With BLYP, we obtain for Cu substituting for Co (site 1 of 2) in IrCo2NiSi4 in Pm (1 in 8) (remark: doubtful: it includes the strain energy of another functional's geometry) a substitution energy of 1.02 eV. Calculations on P substituting for Te in PtTe in R-3m (under +1% of biaxial strain in the (0001) plane, 1 in 14) with GGA-PBEsol (remark: doubtful) yield a substitution energy of 0.39 eV.